Calculated properties

compound  space group  theory  magnetization M [μB per atom]
Zr2VSi  I4/mmm, no. 139  DFT (r2SCAN)  0.0